Compound	Space group	System	Method	Result
zinc-blende indium monoantimonide	F-43m	uniaxial strain ∥ [110]: -2%	r2SCAN meta-GGA	strain-induced change in total energy 2.651 meV atom⁻¹; uniaxial stress (tension positive) -1.231 GPa
barium magnesium bismuth fluoride (BaMgBiF)	P4/nmm	(001) in-plane biaxial strain of -2%	PET-MAD-S 1.6 (machine-learned potential)	strain-induced change in total energy 4.418 meV atom⁻¹; direction-averaged in-plane stress σ<sub>ip</sub> (positive for tension) -1.351 GPa
BeCdGe<sub>2</sub>As<sub>4</sub>	I-4	uniaxial strain ∥ [001]: +2%	GGA-PBEsol	strain-induced change in total energy 2.007 meV atom⁻¹; uniaxial stress (tension positive) 1.478 GPa
Hf<sub>3</sub>TiRh<sub>2</sub> intermetallic	P4mm	(001) in-plane biaxial strain of -1.5%	PET-OMAD-S (machine-learned potential)	strain-induced change in total energy 4.323 meV atom⁻¹; direction-averaged in-plane stress σ<sub>ip</sub> (positive for tension) -2.531 GPa
lanthanum lutetium vanadium oxide (LaLuV<sub>2</sub>O<sub>8</sub>)	I-4m2	(001)-plane biaxial strain: +1%, cell clamped out of plane	rMS-RPBEl	strain-induced change in total energy 1.504 meV atom⁻¹; direction-averaged in-plane stress σ<sub>ip</sub> (positive for tension) 2.220 GPa
SiGe	Pmma	(010) in-plane biaxial strain of +4.5%	Tersoff (force field)	strain-induced change in total energy 46.58 meV atom⁻¹; direction-averaged in-plane stress σ<sub>ip</sub> (positive for tension) 7.239 GPa
beta-Ga2O3	C2/m	-2.4% biaxial strain in the (100) plane	GGA-PBEsol	strain-induced change in total energy 9.320 meV atom⁻¹; direction-averaged in-plane stress σ<sub>ip</sub> (positive for tension) -5.983 GPa
defect chalcopyrite manganese selenogallate	-	(001)-plane biaxial strain: -3.6%, cell clamped out of plane	PET-OMat-S (machine-learned potential)	strain-induced change in total energy 16.10 meV atom⁻¹; direction-averaged in-plane stress σ<sub>ip</sub> (positive for tension) -3.013 GPa